{"compound": "Rb2BaPa2O7", "space_group": "I4/mmm", "method": "r²SCAN", "number of electrons in occupied 5f states per Pa atom": 1.5, "normalized first moment of the occupied Pa 5f projected density of states about the VBM [eV]": -1.67, "number of electrons in occupied 2p states per O atom": 4.8, "normalized first moment of the occupied O 2p projected density of states about the VBM [eV]": -1.87}
{"compound": "NiAu₂GeO₄", "space_group": "P2/m, monoclinic", "method": "r²SCAN+U", "number of electrons in occupied 4p states per Ge atom": 0.9, "normalized first moment of the occupied Ge 4p projected density of states about the VBM [eV]": -7.16, "number of electrons in occupied 2p states per O atom": 5.0, "normalized first moment of the occupied O 2p projected density of states about the VBM [eV]": -5.42}
{"compound": "Sc₂ON", "space_group": "C2/c, monoclinic", "method": "r²SCAN", "free-carrier plasma frequency [eV]": 5.35, "v_F,rms [×10⁵ m/s]": 6.95, "interconnect figure of merit ρλ [×10⁻¹⁶ Ω m²]": 12.4, "lowest Drude plasma frequency [eV]": 4.89, "ω_p,max [eV]": 5.70, "ρλ along the most favorable axis [×10⁻¹⁶ Ω m²]": 11.3}
{"compound": "Y₄BCl₆", "space_group": "Pbam, orthorhombic", "method": "r²SCAN+rVV10", "cell volume per atom [Å³ per atom]": 28.0}
{"compound": "TiPd₄Pt", "space_group": "Cmmm, orthorhombic", "method": "r²SCAN", "Fermi-level DOS projected onto Ti 3d orbitals (per eV per Ti atom)": 0.45, "Fermi-level DOS projected onto Pd 4d orbitals (per eV per Pd atom)": 0.37, "Fermi-level DOS projected onto Pt 5d orbitals (per eV per Pt atom)": 0.46}
{"compound": "Ca2YPt4Ge3", "space_group": "P-4m2", "method": "r²SCAN", "average Ca Bader charge [e]": 1.45, "average Y Bader charge [e]": 1.65, "average Pt Bader charge [e]": -1.20, "average Ge Bader charge [e]": 0.08}
{"compound": "Nb₂RuAl₃", "space_group": "P6₃/mmc, hexagonal", "method": "r²SCAN", "bare conduction-electron plasma energy E_p [eV]": 3.40, "minimum Drude plasma frequency over polarization directions [eV]": 3.24, "energy of the lowest plasmon mode [eV]": 19.73, "plasmonic FOM (−Re ε/Im ε) at 633 nm": 0.02, "opaque-surface solar absorptance α_sol [%]": 41, "T_vis of a 10 nm film [%]": 22}
{"compound": "(NH4)2CO3·H2O", "space_group": "Pnma", "method": "r²SCAN+rVV10", "electron effective mass m* [m_0]": 0.63}
{"compound": "barium sulphate (BaSO₄)", "space_group": "Cmcm, orthorhombic", "method": "r²SCAN", "electron effective mass along [100] [m_0]": 0.49, "c-axis electron effective mass [m_0]": 0.51, "electron effective mass along b [m_0]": 0.57}
{"compound": "Mg₂MnTi₃S₈", "space_group": "R3̄m, rhombohedral", "method": "r²SCAN", "formation energy [eV atom⁻¹]": -1.49}
{"compound": "BiCuTe₂", "space_group": "Pnma, orthorhombic", "method": "r²SCAN+rVV10", "cell volume per atom [Å³ per atom]": 29.7}
{"compound": "Cu2PtO5", "space_group": "C2/c", "method": "r²SCAN", "formation energy [eV atom⁻¹]": -0.56}